Calculated properties

crystal; space group; case; measured; method; remark; result
As2Be3InP; P-6m2; -; -; rSCAN; -; density of states within about 0.2 eV of the Fermi level 0.287 states/eV per atom
Al5CrCuW; P4/mmm; -; -; PBEsol; doubtful; density of states within about 0.2 eV of the Fermi level 0.167 states/eV per atom
HfS2TaTe2; -; free-standing 2D crystal, biaxial in-plane strain ε = -0.5%; -; PBEsol+SOC; -; density of states within about 0.2 eV of the Fermi level 0.518 states/eV per atom
AlCTi2 MAX phase; -; -; -; PBEsol; -; density of states within about 0.2 eV of the Fermi level 0.332 states/eV per atom
dhcp aluminium; -; biaxially strained by +1% in the (0001) plane; -; PBEsol; -; "density of states within about 0.2 eV of the Fermi level 0.405 states/eV per atom; mean Fermi velocity 12.97 10⁵ m/s; energy relative to the unstrained cell 1.619 meV/atom; mean in-plane stress, positive in tension 1.565 GPa"
Co2OS; P-6m2; at 5 GPa; -; PBE; doubtful; density of states within about 0.2 eV of the Fermi level 0.594 states/eV per atom
CCr2HfN2; I4/mmm; -; -; AM05; not the ground state; "density of states within about 0.2 eV of the Fermi level 0.683 states/eV per atom; spin polarisation near the Fermi level 60.07 %; largest spin moment on one atom 2.277 μB"
C5Ti2V2W; R3m; biaxially strained by +1.6% in the (0001) plane; -; PBE; -; "density of states within about 0.2 eV of the Fermi level 0.361 states/eV per atom; energy relative to the unstrained cell 9.001 meV/atom; mean in-plane stress, positive in tension 9.100 GPa"
ordered AuMnAs0.5Sb0.5; P4mm; -; -; PBE; -; "density of states within about 0.2 eV of the Fermi level 0.507 states/eV per atom; spin polarisation near the Fermi level 10.65 %; largest spin moment on one atom 3.488 μB"
RhCoIr2; C2/m; -; -; r2SCAN; not the ground state; "density of states within about 0.2 eV of the Fermi level 0.932 states/eV per atom; mean Fermi velocity 4.294 10⁵ m/s; spin polarisation near the Fermi level -15.08 %; largest spin moment on one atom 2.014 μB"
Ir2NiSi6; I4/mmm; -; -; PBE; -; density of states within about 0.2 eV of the Fermi level 0.279 states/eV per atom
Mn3Pt; Pm-3m; -; ordered moment 3 μB (cubic, for Mn, 77 K); LDA; -; "density of states within about 0.2 eV of the Fermi level 1.454 states/eV per atom; spin polarisation near the Fermi level 14.60 %; largest spin moment on one atom 0.451 μB"
HgIr4Zr; F-43m; -; -; PBE; -; density of states within about 0.2 eV of the Fermi level 0.884 states/eV per atom
O3S3W2; Cmm2; at 4 gigapascals; -; r2SCAN; doubtful; density of states within about 0.2 eV of the Fermi level 0.099 states/eV per atom
WSnS4; Cmmm; -; -; PBE; -; density of states within about 0.2 eV of the Fermi level 0.447 states/eV per atom
TaC (tantalum monocarbide); P6_3/mmc; -; -; RPBE; -; "density of states within about 0.2 eV of the Fermi level 0.432 states/eV per atom; mean Fermi velocity 6.372 10⁵ m/s"
GeHfZn2; P4/mmm; -; -; r2SCAN; -; "density of states within about 0.2 eV of the Fermi level 0.319 states/eV per atom; mean Fermi velocity 7.873 10⁵ m/s"
As4MoNb; Cm; uniaxial ε_[010] = +2.4%, ε_⊥ = 0; -; RPBE+SOC; -; density of states within about 0.2 eV of the Fermi level 0.503 states/eV per atom
Mg2PdPt; Fm-3m; -; -; LDA; -; "density of states within about 0.2 eV of the Fermi level 0.357 states/eV per atom; mean Fermi velocity 7.969 10⁵ m/s"
B2TaZr; P4/mmm; -; -; r2SCAN; -; "density of states within about 0.2 eV of the Fermi level 0.303 states/eV per atom; mean Fermi velocity 8.144 10⁵ m/s"
alpha-Ta2C; P-3m1; -1.5% biaxial strain in the (0001) plane, other dimensions held; -; PBEsol; doubtful: the k-mesh, or the interpolation on it, may be too coarse; "density of states within about 0.2 eV of the Fermi level 0.226 states/eV per atom; mean Fermi velocity 4.011 10⁵ m/s"
N5Nb4; I4/m; biaxially strained by -3% in the (100) plane; -; PBE; -; "density of states within about 0.2 eV of the Fermi level 0.219 states/eV per atom; energy relative to the unstrained cell 45.77 meV/atom; mean in-plane stress, positive in tension -22.36 GPa"
CuGaInO4; R3m; at 7.5 gigapascals; -; LDA; -; "density of states within about 0.2 eV of the Fermi level 0.227 states/eV per atom; spin polarisation near the Fermi level -96.06 %; largest spin moment on one atom 0.598 μB"
CGeSn2; P3m1; -; -; PBEsol; -; density of states within about 0.2 eV of the Fermi level 0.204 states/eV per atom
Eu2CdZn; P4/mmm; at 3 GPa; -; PBEsol; doubtful; "density of states within about 0.2 eV of the Fermi level 1.426 states/eV per atom; spin polarisation near the Fermi level 66.99 %"
MnPV; P4/nmm; -; -; PBE; -; "density of states within about 0.2 eV of the Fermi level 0.776 states/eV per atom; spin polarisation near the Fermi level -30.37 %; largest spin moment on one atom 1.508 μB"
Cr3Se4; -; free-standing 2D crystal; -; PBEsol; -; "density of states within about 0.2 eV of the Fermi level 0.457 states/eV per atom; spin polarisation near the Fermi level 92.90 %; largest spin moment on one atom 3.285 μB"
Co6TaV; P-6m2; -; -; MS2; -; density of states within about 0.2 eV of the Fermi level 0.702 states/eV per atom
CoNi2Pd; P2/m; -; -; LDA; -; "density of states within about 0.2 eV of the Fermi level 1.412 states/eV per atom; mean Fermi velocity 2.467 10⁵ m/s; spin polarisation near the Fermi level -76.94 %; largest spin moment on one atom 1.739 μB"
GePd3; Pm-3m; -; -; LDA; doubtful; density of states within about 0.2 eV of the Fermi level 0.261 states/eV per atom
CSi2; P-3m1; uniaxial strain ∥ [11-20]: +0.75%; -; PBEsol; -; "density of states within about 0.2 eV of the Fermi level 0.209 states/eV per atom; energy relative to the unstrained cell 0.251 meV/atom; uniaxial stress, positive in tension 1.287 GPa"
Au2CdLiPt4; Pmmm; biaxially strained by +1.2% in the (001) plane; -; WC; -; density of states within about 0.2 eV of the Fermi level 0.499 states/eV per atom